Simulation summary

Zr3SnO8 in P-43m
functional: r2SCAN
bulk modulus B0: 224 GPa

Sc2Ir2GaAl3 in Cm
functional: r2SCAN
unscreened free-carrier plasma energy ħω_p: 4.31 eV
lowest of the three principal unscreened plasma energies: 3.93 eV
lowest plasmon frequency: 17.58 eV
−ε′/ε″ (633 nm): 0.15
solar absorptance at zero transmittance: 42 %
T_lum (film thickness 10 nm): 29 %

CaScGa in Pnma
functional: HSE06
theoretical minimum direct energy gap: 0.52 eV
theoretical SOC-corrected band gap: 0.43 eV

LuCo(CO3)2 in R-3
functional: r²SCAN+U
mean Bader effective charge QB of Lu: 2.31 e
mean Bader effective charge QB of Co: 0.87 e
mean Bader effective charge QB of C: 2.37 e
mean Bader effective charge QB of O: -1.32 e

Mg2ZnAl3 in Cm
functional: r2SCAN
Zn 3d projected DOS at the Fermi level (states/eV per Zn atom): 0.007
Al 3p projected DOS at the Fermi level (states/eV per Al atom): 0.24

KEu2Si4O10F in P2_1/c
functional: r2SCAN
electron effective mass: 0.73 m0

Y5RuIn4 in P4/mmm
functional: r2SCAN
maximum sphere-projected spin moment: 0.17 μB

CeTa3O9 in C2/m
functional: r²SCAN+U
shear modulus μ: 96.8 GPa
E: 250 GPa
Poisson coefficient: 0.29
density ρ: 8.77 g cm⁻³
incompressibility K: 200 GPa
elastic anisotropy index Aᵁ: 1.1